First-principles data

- CsCl-type CsI (Pm-3m): PBEsol's harmonic phonons, and in part a learned potential's expansion of a structure that it relaxed and DFT didn't zero-point shift of the gap -108 meV, shift of the gap at 300 K from the static crystal's -514 meV, change of the gap with temperature near 300 K -1.690 meV/K